{"formula": "β-ditantalum nitride", "observed": "Ta2N (hexagonal): resistivity = 263 μΩ cm", "xc": "DFT-r2SCAN", "resistivity ρ at 300 K [micro-ohm cm]": 30}